Calculated properties

1. tetragonal ordered Ge$_{0.25}$Si$_{0.75}$ (space group P-4m2), B$_{\mathrm{Si}}$, ordered alloy, 1c site with 4 Si nearest neighbors at an average distance of 2.36 Å: DD-RSH-CAM (remark: this method missed its lab check) highest stable charge 0.00 e, lowest stable charge -1 e
2. amorphous InGaZnO4 with 6.9 OH per nm², Cl atom (bonded to Hf; accepting an H bond from O; Cl-Hf 2.54 Å; one of 3 alike) of intact adsorbed HfCl4, coverage 0.86 per nm²: r²SCAN on r²SCAN+rVV10 geometries (remark: one small patch, and a learned potential made the glass; the surface is metastable, as it has a lower form; a bond of the surface opens) Bader charge of Cl (ground state) -0.71 e, Bader charge of Cl (with the core hole, counting its charge) 0.00 e, adsorbate's gain of Bader electrons with the core hole (which overstates the charge transfer) 0.16, range of the initial-state Cl 2p3/2 shifts over the like atoms (highest less lowest) 0.19 eV
3. Ta$_2$O$_5$ with an amorphous structure, reaction Ta-O + H2O → Ta-OH + H-O of one molecule with one Ta-O bond, in the transition-state structure for one 2.06 Å bond of the attacked TaO5 unit, selected for a low-energy TS, the leaving O bridging 2 Ta at an angle of 139°: r²SCAN+rVV10 (remark: a learned potential made the glass; other bonds change too; the attacked bond doesn't fully break) Bader charge of the attacked Ta 2.89 e, Bader charge of the leaving O -1.24 e, Bader charge of the molecule's O -1.28 e, Bader charge of the transferred H 0.66 e
4. O-vacancy defect in an a-In-Ga-O film composition of In:Ga = 1:2 (atomic), 180-atom model no. 4, E$_F$ = E$_{CBM}$, chemical potential from ½O$_2$: r²SCAN (remark: a learned potential made the glass; not checked against measurements; corrected for the glass's own relaxation) formation energy at the most stable site (charge +2) 2.15 eV
5. the gas-phase ion-pair formation e⁻ + GaMeCl → GaMe⁺ + Cl⁻ + e⁻: ωB97M-V//ωB97X-D3(BJ) (remark: not checked against measurements) thermochemical threshold energy at 0 K 7.12 eV
6. CH3CH2C adsorbed on Mo/Si-terminated tetragonal MoSi2(110): rev-vdW-DF2 net Bader charge on the adsorbate -1.63 e, work function change on adsorption (one adsorbate per 1.25 nm²) -0.17 eV, highest harmonic wavenumber of the adsorbate 3001 cm-1
7. formation of cyclo[C(CH$_2$CH$_3$)CH$_2$CH$_2$CH$_2$CH]* and H* from cyclo[C(CH$_2$CH$_3$)CH$_2$CH$_2$CH$_2$CH$_2$]* on the Mo(110) facet: rev-vdW-DF2 (remark: this method missed its lab check) activation barrier from the adsorbed reactant 0.15 eV
8. a-Ga-Zn-O (cation ratio Ga:Zn = 1:5), O atom (neighbours Ga at 1.79 Å (which has 4 O), Zn at 1.92 Å (3 O), Zn at 1.93 Å (4 O); 2.71 Å from the defect) at an O vacancy (charge 0; the missing O was bonded to 1 Ga and 2 Zn; nearest metals Ga at 1.6 Å, Zn at 1.6 Å, Zn at 1.7 Å, Zn at 3.2 Å and Ga at 3.3 Å): HSE06 on r²SCAN geometries (remark: such values missed their lab check; a learned potential made the glass) quadrupole coupling C_Q of ¹⁷O 4.05 MHz, field-gradient asymmetry η 0.69
9. Ni2Al3 (space group P-3m1), off-center F on Al's site, the 2d Al site: RPBE (remark: not checked against measurements) formation energy relative to that of F's most stable site (extreme Ni-rich limit, where a native defect costs no energy) 1.64 eV, formation energy relative to that of F's most stable site (extreme Al-rich limit, where a native defect costs no energy) 3.13 eV, formation energy relative to that of F's most stable site (chemical potentials midway between their two extremes) 2.38 eV
10. gaseous CH3CCHC(O)CH3: ωB97M-V//ωB97X-D3(BJ) (remark: not checked against measurements) adiabatic ionization energy 7.38 eV
11. gaseous MoCl(PMe3)2, name: chlorobis(trimethylphosphine)molybdenum: PBE0-D3(BJ)//ωB97X-D3(BJ) (remark: not checked against measurements) vertical ionization energy 5.41 eV, adiabatic ionization energy 5.06 eV, vertical electron affinity 0.15 eV, adiabatic electron affinity 0.44 eV, anion vertical detachment energy 0.71 eV
12. amorphous Al$_2$O$_3$ surface with an OH density of 7.2 nm⁻², tricarbonyl(trimethylenemethane)ruthenium adsorbed on a full inhibitor layer of aniline (bound by aniline + OH* → C6H6N* + H2O; 4.5 per nm²), less one molecule per cell,, 1.11 nm² periodic slab model: rev-vdW-DF2//r²SCAN+rVV10 (remark: not checked against measurements; one patch of a glass that a learned potential made; the slab has a lower form) molecular adsorption energy (negative if bound) -0.43 eV
13. Sn substituting for Cu at the (101)[010] symmetric tilt grain boundary in θ-CuAl2, 4.34 solute atoms per nm²: r²SCAN + Landauer transport (remark: this method missed its lab check on pure metals' clean boundaries; a lower structure of the clean boundary exists; the solute changed the boundary's structure; may not be converged) specific resistance added to the clean boundary's 0.337 fΩ m², specific resistance 1.01 fΩ m², mean electron reflection probability 49.6 %, Landauer conductance per area 0.4929 ×10¹⁵ S/m²
14. single gas-phase pair of neutral K and Ag atoms, energy: CM frame, scattering: classical, potential: repulsive part, state: lowest found: scalar-relativistic PBE0 (remark: not checked against measurements) momentum-transfer cross section (at 100 eV) 4.08 Å², momentum-transfer cross section (at 300 eV) 2.48 Å², momentum-transfer cross section (at 1000 eV) 1.35 Å², momentum-transfer cross section (at 3000 eV) 0.666 Å²
15. a 4-layer stack of BN in Ab Bc Ca Bc stacking, sites lettered from the bottom, anions in capitals: optB86b-vdW (remark: not checked against measurements) lattice constant (fixed at the lone layer's) 2.510 Å, interlayer binding energy (per interface) 25.32 meV/Å², electrostatic potential step (vacuum above minus below) 145.8 mV, out-of-plane 2D polarization (positive upward) 1.291 pC/m
16. fcc Ir(111)/C (6.9 atoms/nm²)/fcc Ir(111) interface, bottom-to-top order, close-packed directions parallel, both leads aligned: PBEsol + Landauer transport (remark: the same calculation in r2SCAN missed its lab check on sharp joins of pure metals; an idealized interface) specific resistance 0.566 fΩ m², mean electron reflection probability 51.8 %, Landauer conductance per area 0.9141 ×10¹⁵ S/m²